Simulation summary

| Crystal | Symmetry | Case | Functional | Remark | Result |
|---|---|---|---|---|---|
| pair of neutral F and Si atoms in vacuum | - | spin-polarized (unrestricted), lowest state found | scalar-relativistic r2SCAN | - | N↑ − N↓ at 1.4 Å separation 1 |
| pristine amorphous HfO₂ | - | reaction Hf(NMe2)4 → Hf(NMe2)3* + NMe2* (dissociative adsorption), slab area 1.19 nm² per cell | r2SCAN+rVV10 | one patch of a glass that a learned potential made; the saddle covers only a later part of the step; the saddle may be that of another motion; so low a frequency is only rough | lower bound on the imaginary frequency of the transition state 40 cm^-1 |
| the reaction Mo(N(CH3)2)* → Mo(CH3NCH2)* + H* on Si-terminated tetragonal MoSi2(112) | - | - | optB88-vdW//rev-vdW-DF2 | the same calculation in rev-vdW-DF2 missed its lab check; the barrier may be too low, as DFT didn't follow the whole path | transition-state energy relative to the adsorbed reactant 0.64 eV |
| trimethylsilylated α-cristobalite SiO₂(101) (2.4 OSiMe3/nm², 2.4 OH/nm²) | - | C atom (in C6H10; bonded to 2 C, and to C of the surface) of reacted 3-hexyne (turned into C7H13 (with CH3 from the slab, on Si)), at a coverage of 0.61/nm² | PBEsol ΔSCF on r2SCAN+rVV10 geometries | its lab check passed, but had no case like this; one of several forms of this termination; other products may be lower | carbon 1s ionisation energy referred to the adsorbate-free surface's vacuum level after calibration against a single measured line 289.17 eV |
| GaN(0001)–Al₂O₃ interface structure | - | Al atom (bonded to 4 O at 1.70 to 1.78 Å; 4.8 Å into the amorphous Al2O3 from the interface at the N face (000-1) of GaN) in a stack | PBEsol ΔSCF on HSE06 geometries | atoms' shifts narrowly missed their lab check; one small model of the interface; the glass has partly ordered; the frozen core made Al's shifts 12% off in test molecules | ΔBE(Al 2p) vs. the amorphous Al₂O₃ interior mean -0.53 eV; initial-state shift ΔEB of the Al 2p level relative to its mean in the interior of the amorphous Al₂O₃ -0.64 eV; total minus initial-state Al 2p core-level shift (both relative to the mean line inside the amorphous Al₂O₃) 0.11 eV |
| amorphous TiO₂ surface with an OH density of 4.1 nm⁻² | - | reaction C2H5O* → C2H4 + O* + H* at a full inhibitor layer of ethanol (bound by EtOH + OH* → C2H5O* + H2O; 4.1 per nm²), simulation cell cross-section 1.46 nm² | transition-state theory on HSE06-D3(BJ)//r2SCAN+rVV10 | r2SCAN+rVV10 missed its lab check on layers' densities and losses; one patch of a glass that a learned potential made | Arrhenius activation energy for the forward reaction (250 °C) 1.47 eV; log10 of the forward rate constant in s⁻¹ at 250 °C -1.9; log10 of the reverse rate constant in s⁻¹ at 250 °C -0.8; Arrhenius activation energy for product desorption into the gas phase at 250 °C 0.41 eV; base-10 logarithm of the product desorption rate constant in s⁻¹ at 250 °C 11.0 |
| solid Al(C12H28NSi2)2(Me) (C12H28NSi2 has SMILES CC(C)(C)C(=C[Si](C)(C)C)[N-][Si](C)(C)C) | - | molecular crystal, space group P21/c, 4 formula units per primitive cell | r2SCAN-D4//rev-vdW-DF2 | the same calculation in rev-vdW-DF2 missed its lab check on differences between like compounds | electronic sublimation energy (no vibrational corrections) 125.5 kJ mol⁻¹; enthalpy of sublimation at 298 K, estimated as the static sublimation energy minus 2RT 120.5 kJ mol⁻¹; change in D4 dispersion energy on sublimation (static, gas minus crystal) 98.1 kJ mol⁻¹ |
| 4H-CSi | - | point defect Caᵢ, in the most stable geometry along its diffusion pathway | DFT (PBEsol) | a rival form or path lies close; not checked against measurements | ΔV_rel (q = +2, EF = EV) 19.2 Å3; relaxation volume ΔV_rel of the +2 charge state, Fermi energy at the conduction band edge 19.5 Å3 |
| adsorbed SiF on the Ni/Si-terminated (111) surface of NiSi | - | cell cross-section 1.16 nm^2 | rev-vdW-DF2 | - | work function for an areal density of 0.9 adsorbates per nm² 5.15 eV; mean Bader charge per adsorbate at 0.9 per nm² -0.03 e; work function for an areal density of 3.5 adsorbates per nm² 5.70 eV; mean Bader charge per adsorbate at 3.5 per nm² 0.01 e; work function for an areal density of 6.9 adsorbates per nm² 6.20 eV; mean Bader charge per adsorbate at 6.9 per nm² 0.06 e |
| cubic Bi₂Pt | - | r²SCAN geometry | HSE06 hybrid DFT | without dispersion, so weakly bound layers or chains may lie too far apart | ρλ at constant λ 30.8 ×10⁻¹⁶ Ω m² |
| NH₃* → NH₂* + H* on the N-terminated ε-TaN(101̄1) surface | - | - | harmonic transition-state theory on rev-vdW-DF2 | this method missed its lab check on barriers | log10(k1/s⁻¹), forward step, T = 200 °C 5.1; log10(k1/s⁻¹), forward step, T = 300 °C 6.3; log10(k1/s⁻¹), forward step, T = 400 °C 7.1; common logarithm of the rate constant of the back reaction in s⁻¹ per site, at 300 °C and unit coverages -4.5; log10 of the reactive uptake coefficient per gas-surface collision at T = 300 °C 0.0 |
| amorphous InZnO_x (In/Zn = 1/2) | - | O atom (bonded to 1 In and 3 Zn at 1.89 to 2.20 Å), defect-free quenched configuration #2 | LAK on r2SCAN geometries | such values missed their lab check; a learned potential made the glass | ¹⁷O QCC (C_Q) -2.07 MHz |
| gaseous HfCl3(NH2)⁻ | - | doublet, anion of: amidotrichlorohafnium | ωB97X-D3(BJ) | - | Hirshfeld spin population on the NH2 ligand 0.03 |
| Al₂Ti | #65 | point defect Ti(Al), the 4j Al site, with the a axis shorter than b | RPBE + dilute-defect thermodynamics | not checked against measurements | effective E_f of the defect in stoichiometric material at low T 1.24 eV |
| bare (111) face of platinum | - | reaction MoO2Cl2 → MoO2Cl* + Cl* at a full inhibitor layer of ethanol (bound by EtOH → C2H5O* + ½ H2; 4.2 per nm²), simulation cell cross-section 1.67 nm² | rev-vdW-DF2//r2SCAN+rVV10 | not checked against measurements; the inhibitors move aside, over an unknown barrier; the reference layer relaxed to a lower form | energy of the adsorbed products relative to the separated reactants -0.40 eV |
| amorphous In-Ga-Zn oxide (In:Ga:Zn = 1:1:2) | - | O atom (bonded to 1 In and 2 Ga; 2.61 Å from the defect) at an O vacancy (charge 0; the missing O was bonded to 2 Ga and 1 Zn; nearest metals Ga at 1.4 Å, Ga at 1.4 Å, Zn at 2.1 Å, In at 3.1 Å and Zn at 3.2 Å) | r2SCAN meta-GGA | not checked against measurements; a learned potential made the glass; with the core hole its sign may differ | initial-state O 1s core-level shift (CLS) from the mean O binding energy in the defect-free film 0.40 eV; O 1s binding energy shift in the initial-state approximation, relative to the same atom without the defect 0.48 eV |